* EuRuO4 (space group Pbcn): r2SCAN meta-GGA electron density-of-states effective mass 15 mₑ, NC (300 K) 1.4e+21 cm^-3, energy difference from the first conduction band to the next with the same spin 0.00 eV, effective mass (holes) 7.3 mₑ, DOS effective mass m*_DOS (holes) 8.9 mₑ, valence-band effective DOS at 300 K 6.7e+20 cm^-3
* Ca4 Pb1 Sn1 (space group P4/mmm, No. 123): r2SCAN meta-GGA electron density-of-states effective mass 0.51 mₑ, NC (300 K) 9.2e+18 cm^-3, ΔE to next CB 0.07 eV, effective mass (holes) 2.8 mₑ, DOS effective mass m*_DOS (holes) 9.0 mₑ, valence-band effective DOS at 300 K 6.7e+20 cm^-3
* As1 F6 Na1 Rb2 (space group Fm-3m, No. 225): r2SCAN meta-GGA electron density-of-states effective mass 4.2 mₑ, NC (300 K) 2.2e+20 cm^-3, ΔE to next CB 0.36 eV, effective mass (holes) 6.3 mₑ, DOS effective mass m*_DOS (holes) 17 mₑ, valence-band effective DOS at 300 K 1.8e+21 cm^-3
* C10H18O4 (space group P-1): r²SCAN+rVV10 electron density-of-states effective mass 4.3 mₑ, NC (300 K) 2.2e+20 cm^-3, ΔE to next CB 2.38 eV, effective mass (holes) 7.2 mₑ, DOS effective mass m*_DOS (holes) 14 mₑ, valence-band effective DOS at 300 K 1.3e+21 cm^-3
* CuAu-ordered CuAlSe2 (space group P-4m2): r²SCAN+rVV10 electron density-of-states effective mass 0.23 mₑ, NC (300 K) 2.7e+18 cm^-3, ΔE to next CB 0.70 eV, effective mass (holes) 0.64 mₑ, DOS effective mass m*_DOS (holes) 1.7 mₑ, valence-band effective DOS at 300 K 5.7e+19 cm^-3
* Fr2Cd2O3 (space group C2/m): r2SCAN meta-GGA electron density-of-states effective mass 0.25 mₑ, NC (300 K) 3.1e+18 cm^-3, ΔE to next CB 2.53 eV, effective mass (holes) 2.1 mₑ, DOS effective mass m*_DOS (holes) 2.9 mₑ, valence-band effective DOS at 300 K 1.3e+20 cm^-3
* CuBe2GaTe4 (space group I-42m): r²SCAN+rVV10 electron density-of-states effective mass 0.35 mₑ, NC (300 K) 5.3e+18 cm^-3, ΔE to next CB 0.79 eV, effective mass (holes) 0.40 mₑ, DOS effective mass m*_DOS (holes) 0.92 mₑ, valence-band effective DOS at 300 K 2.2e+19 cm^-3
* O7 Re1 Y3 (space group C222_1, No. 20): r2SCAN meta-GGA electron density-of-states effective mass 5.9 mₑ, NC (300 K) 3.6e+20 cm^-3, energy difference from the first conduction band to the next with the same spin 0.63 eV, effective mass (holes) 3.6 mₑ, DOS effective mass m*_DOS (holes) 4.0 mₑ, valence-band effective DOS at 300 K 2e+20 cm^-3
* Cs2NbIBr5 (space group I4mm): r²SCAN+rVV10 electron density-of-states effective mass 1.9 mₑ, NC (300 K) 6.6e+19 cm^-3, energy difference from the first conduction band to the next with the same spin 0.00 eV, energy of the opposite-spin conduction band minimum above the CBM 0.45 eV, effective mass (holes) 1.9 mₑ, DOS effective mass m*_DOS (holes) 1.1 mₑ
* Al1 Ga1 Se4 Zn1 (space group I-4, No. 82): r2SCAN meta-GGA electron density-of-states effective mass 0.20 mₑ, NC (300 K) 2.2e+18 cm^-3, ΔE to next CB 1.00 eV, effective mass (holes) 0.92 mₑ, DOS effective mass m*_DOS (holes) 2.6 mₑ, valence-band effective DOS at 300 K 1.1e+20 cm^-3
* C8H8N2OS (space group P-1, No. 2): r²SCAN+rVV10 electron density-of-states effective mass 9.4 mₑ, NC (300 K) 7.2e+20 cm^-3, ΔE to next CB 0.13 eV, effective mass (holes) 2.7 mₑ, DOS effective mass m*_DOS (holes) 4.2 mₑ, valence-band effective DOS at 300 K 2.1e+20 cm^-3
* Ca7 Ge3 H3 Li1 (space group Pnma, No. 62): r2SCAN meta-GGA electron density-of-states effective mass 1.5 mₑ, NC (300 K) 4.5e+19 cm^-3, ΔE to next CB 0.00 eV, effective mass (holes) 3.6 mₑ, DOS effective mass m*_DOS (holes) 7.7 mₑ, valence-band effective DOS at 300 K 5.3e+20 cm^-3
* RbAgMnSe2 (space group Cmme): r²SCAN+rVV10 electron density-of-states effective mass 0.82 mₑ, NC (300 K) 1.9e+19 cm^-3, energy difference from the first conduction band to the next with the same spin 0.06 eV, effective mass (holes) 2.0 mₑ, DOS effective mass m*_DOS (holes) 4.0 mₑ, valence-band effective DOS at 300 K 2e+20 cm^-3
* Ag2 F6 Mn1 (space group P-3, No. 147): r²SCAN+U electron density-of-states effective mass 2.4 mₑ, NC (300 K) 9.1e+19 cm^-3, energy difference from the first conduction band to the next with the same spin 0.15 eV, energy of the opposite-spin conduction band minimum above the CBM 1.21 eV, effective mass (holes) 12 mₑ, DOS effective mass m*_DOS (holes) 11 mₑ
* Dy1 K2 Pm1 Se4 (space group P2/m, No. 10): r²SCAN+rVV10 electron density-of-states effective mass 1.0 mₑ, NC (300 K) 2.6e+19 cm^-3, ΔE to next CB 0.02 eV, effective mass (holes) 0.72 mₑ, DOS effective mass m*_DOS (holes) 1.3 mₑ, valence-band effective DOS at 300 K 3.8e+19 cm^-3
* O9 Rh2 Se3 (space group P6_3/m, No. 176): r2SCAN meta-GGA electron density-of-states effective mass 5.3 mₑ, NC (300 K) 3e+20 cm^-3, ΔE to next CB 0.04 eV, effective mass (holes) 4.1 mₑ, DOS effective mass m*_DOS (holes) 14 mₑ, valence-band effective DOS at 300 K 1.3e+21 cm^-3
* Cl8 Cs1 Mn1 Sn2 (space group P-1, No. 2): r²SCAN+U+rVV10 electron density-of-states effective mass 4.4 mₑ, NC (300 K) 2.3e+20 cm^-3, energy difference from the first conduction band to the next with the same spin 2.82 eV, energy of the opposite-spin conduction band minimum above the CBM 2.15 eV, effective mass (holes) 2.6 mₑ, DOS effective mass m*_DOS (holes) 3.4 mₑ
* Co2 F8 K1 Sc1 (space group C2/m, No. 12): r²SCAN+U electron density-of-states effective mass 34 mₑ, NC (300 K) 4.9e+21 cm^-3, energy difference from the first conduction band to the next with the same spin 0.15 eV, effective mass (holes) 39 mₑ, DOS effective mass m*_DOS (holes) 24 mₑ, valence-band effective DOS at 300 K 2.9e+21 cm^-3
* C6H6CeNO8S (space group P-1, No. 2): r²SCAN+rVV10 electron density-of-states effective mass 9.1 mₑ, NC (300 K) 6.9e+20 cm^-3, energy difference from the first conduction band to the next with the same spin 0.07 eV, energy of the opposite-spin conduction band minimum above the CBM 0.01 eV, DOS effective mass m*_DOS (holes) 20 mₑ, valence-band effective DOS at 300 K 2.2e+21 cm^-3
* C10H5BrF6O3S (space group P-1, No. 2): r²SCAN+rVV10 electron density-of-states effective mass 9.3 mₑ, NC (300 K) 7.1e+20 cm^-3, ΔE to next CB 0.23 eV, effective mass (holes) 9.6 mₑ, DOS effective mass m*_DOS (holes) 8.1 mₑ, valence-band effective DOS at 300 K 5.7e+20 cm^-3
* Be2TeSe (space group I-42d): r2SCAN meta-GGA electron density-of-states effective mass 0.85 mₑ, NC (300 K) 2e+19 cm^-3, ΔE to next CB 0.00 eV, effective mass (holes) 0.58 mₑ, DOS effective mass m*_DOS (holes) 0.78 mₑ, valence-band effective DOS at 300 K 1.7e+19 cm^-3
* F6 Hf1 K1 Li1 (space group P-31c, No. 163): r2SCAN meta-GGA electron density-of-states effective mass 0.70 mₑ, NC (300 K) 1.5e+19 cm^-3, ΔE to next CB 0.21 eV, effective mass (holes) 38 mₑ, DOS effective mass m*_DOS (holes) 33 mₑ, valence-band effective DOS at 300 K 4.7e+21 cm^-3
* Ge2 N3 Na1 (space group Cmc2_1, No. 36): r2SCAN meta-GGA electron density-of-states effective mass 0.28 mₑ, NC (300 K) 3.8e+18 cm^-3, ΔE to next CB 1.82 eV, effective mass (holes) 2.3 mₑ, DOS effective mass m*_DOS (holes) 8.1 mₑ, valence-band effective DOS at 300 K 5.8e+20 cm^-3
* Se6 Tb1 Tl3 Tm2 (space group C2/m, No. 12): r²SCAN+rVV10 electron density-of-states effective mass 2.4 mₑ, NC (300 K) 9.4e+19 cm^-3, ΔE to next CB 0.04 eV, effective mass (holes) 0.28 mₑ, DOS effective mass m*_DOS (holes) 0.31 mₑ, valence-band effective DOS at 300 K 4.4e+18 cm^-3
* Li4 Mn1 Se7 Sn2 (space group Cc, No. 9): r²SCAN+rVV10 electron density-of-states effective mass 0.61 mₑ, NC (300 K) 1.2e+19 cm^-3, energy difference from the first conduction band to the next with the same spin 0.19 eV, effective mass (holes) 2.8 mₑ, DOS effective mass m*_DOS (holes) 3.0 mₑ, valence-band effective DOS at 300 K 1.3e+20 cm^-3
* KPbBr3 (space group Cmcm): r²SCAN+rVV10 electron density-of-states effective mass 0.86 mₑ, NC (300 K) 2e+19 cm^-3, ΔE to next CB 0.00 eV, effective mass (holes) 0.82 mₑ, DOS effective mass m*_DOS (holes) 1.3 mₑ, valence-band effective DOS at 300 K 3.6e+19 cm^-3
* sodium arsenide (space group P6_3/mmc, No. 194): r2SCAN meta-GGA electron density-of-states effective mass 0.10 mₑ, NC (300 K) 8.5e+17 cm^-3, ΔE to next CB 2.02 eV, effective mass (holes) 1.8 mₑ, DOS effective mass m*_DOS (holes) 3.9 mₑ, valence-band effective DOS at 300 K 1.9e+20 cm^-3
* F4 Fr1 Nb1 Ni1 O2 (space group C2, No. 5): r²SCAN+U electron density-of-states effective mass 4.9 mₑ, NC (300 K) 2.7e+20 cm^-3, energy difference from the first conduction band to the next with the same spin 0.00 eV, effective mass (holes) 9.0 mₑ, DOS effective mass m*_DOS (holes) 14 mₑ, valence-band effective DOS at 300 K 1.3e+21 cm^-3
* Na1 Ni4 O12 P3 (space group Pnnm, No. 58): r²SCAN+U electron density-of-states effective mass 4.9 mₑ, NC (300 K) 2.7e+20 cm^-3, energy difference from the first conduction band to the next with the same spin 0.00 eV, energy of the opposite-spin conduction band minimum above the CBM 0.37 eV, effective mass (holes) 2.6 mₑ, DOS effective mass m*_DOS (holes) 3.6 mₑ
* Cl4 Co1 Cu2 (space group I-42m, No. 121): r²SCAN+U electron density-of-states effective mass 10 mₑ, NC (300 K) 8.4e+20 cm^-3, energy difference from the first conduction band to the next with the same spin 0.01 eV, effective mass (holes) 9.1 mₑ, DOS effective mass m*_DOS (holes) 14 mₑ, valence-band effective DOS at 300 K 1.4e+21 cm^-3
* C13H17N3O4 (space group P-1, No. 2): r²SCAN+rVV10 electron density-of-states effective mass 13 mₑ, NC (300 K) 1.2e+21 cm^-3, ΔE to next CB 0.44 eV, effective mass (holes) 7.0 mₑ, DOS effective mass m*_DOS (holes) 7.7 mₑ, valence-band effective DOS at 300 K 5.4e+20 cm^-3
* ordered Hg0.5Cd0.5S (space group P-4m2, No. 115): r²SCAN+rVV10 electron density-of-states effective mass 0.081 mₑ, NC (300 K) 5.8e+17 cm^-3, ΔE to next CB 3.04 eV, effective mass (holes) 0.78 mₑ, DOS effective mass m*_DOS (holes) 1.8 mₑ, valence-band effective DOS at 300 K 5.9e+19 cm^-3